## CuPt-ordered GaAlAs2, (0001) plane strained biaxially by +1.5%, remaining dimensions unchanged
evGW0@r²SCAN results
calculated lowest direct band-gap energy E_dir: 1.664 eV

## Be2Zn3CdSe2S2Te2 (space group #1)
DD-PBE0+SOC results
calculated VBM–CBM gap: 2.36 eV